Task: estimate the r2SCAN+rVV10 result for a surface Mo atom (bonded to 10 Mo, and to Cl of the adsorbate; 0.1 Å above the adsorbate-free surface's top heavy atom; one of 3 alike) beside reacted ClF3 (split into Cl (on Mo) and 3 × F (on Mo)) on bare Mo(110) slab (adsorption density 0.89 nm⁻²) (remark: other products may be lower).
Answer: min. Mo-Mo bond distance 2.54 Å, largest bond length d(Mo–Mo) 3.19 Å and surface–adsorbate Mo–Cl bond length 2.50 Å